Calculated properties

| Compound | Case | Functional | Remark | Result |
|---|---|---|---|---|
| amorphous InGaZnO_x (In/Ga/Zn molar ratio 3/1/1) | O atom (bonded to 3 In; 2.81 Å from the defect) at an O vacancy holding two H (charge 0; as two H on metals; the missing O was bonded to 2 In and 1 Ga; nearest metals In at 1.8 Å, Ga at 2.0 Å, In at 2.9 Å, Zn at 3.1 Å and In at 3.3 Å) | LAK on r²SCAN geometries | such values missed their lab check; a learned potential made the glass; includes a lasting rearrangement of the glass | quadrupole coupling C_Q of ¹⁷O 3.06 MHz |
| splitting of Ti(C6H6)2(NH3)* into Ti(C6H6)(NH3)* + C6H6* on the mixed nitrogen/titanium-terminated TiN(100) surface | - | rev-vdW-DF2 | this method missed its lab check; the path may rise further; only an estimate, as no saddle converged | activation barrier from the adsorbed reactant 0.97 eV |